DFT results

compound; system; functional; remark; adsorption energy of the intact molecule, negative when bound [eV]
amorphous HfO2 with 6.7 OH per nm²; "tetrakis(ethylmethylamido)hafnium adsorbed on a full inhibitor layer of ethanol (bound by EtOH + OH* → C2H5O* + H2O; 5.9 per nm²), less one molecule per cell,, 1.19 nm² cell"; rev-vdW-DF2//r2SCAN+rVV10; "not checked against measurements; crowded by its periodic images; one patch of a glass that a learned potential made"; -0.85
native-oxide model for ruthenium consisting of a disordered RuO2 layer on Ru(0001) with 3.8 OH per square nanometre; "H2O adsorbed on a full inhibitor layer of acetic acid (bound by AcOH + OH* → C2H3O2* + H2O; 3.8 per nm²), cell footprint 1.57 nm²"; RPBE//r2SCAN+rVV10; "r2SCAN+rVV10 missed its lab check on layers' densities and losses; its electronic state is in doubt; one patch of a glass that a learned potential made"; -0.32
bare W(110); "bis(cyclopentadienyl)dihydridomolybdenum adsorbed on a full inhibitor layer of butanethiol (bound by BuSH → C4H9S* + ½ H2; 6.1 per nm²), 1.48 nm² cell"; optB88-vdW//r2SCAN+rVV10; not checked against measurements; -0.50
a-SiO2 (4.1 OH/nm²); "dicarbonyl(methylcyclopentadienyl)(nitrosyl)molybdenum adsorbed on a full inhibitor layer of acetic acid (bound by AcOH + OH* → C2H3O2* + H2O; 3.4 per nm²), less one molecule per cell,, cell footprint 1.45 nm²"; ωB97M-V//r2SCAN+rVV10; "not checked against measurements; one patch of a glass that a learned potential made; the slab has a lower form"; -0.86